Simulation summary

r²SCAN gives a defect pair of Ti at the Hf position and N at an interstitial site in monoclinic hafnium(IV) oxide (net spin 1 μB at charge +2 and 0 μB at charge +1) (remark: a lower electronic state was found; such values missed their lab check) an effective phonon energy (charge +2, along the +2/+1 configuration coordinate) of 37 meV, a relaxation energy (charge +1, from the geometry of charge +2) of 2.12 eV, a Huang Rhys factor (charge +1, from the geometry of charge +2) of 35, an effective phonon energy (charge +1, along the +2/+1 configuration coordinate) of 58 meV and an emission width at 0 K (electron capture at charge +2) of 0.47 eV.